DFT results

Calculations on orthorhombic intermetallic MgEuGa (space group #62) with PBE+U yield a formation enthalpy of -0.34 eV/atom.

Calculations on monoclinic Ni2Co2SiGe3 (space group #6) with GGA-PBEsol yield a formation enthalpy of -0.41 eV/atom.

With GGA-PBEsol, we obtain for an ultrathin sheet of chromium selenide Cr3Se4 a formation enthalpy of -0.33 eV/atom.

Calculations on Li5V2Fe5O12 (space group C2) with PBE+U yield a formation enthalpy of -2.05 eV/atom.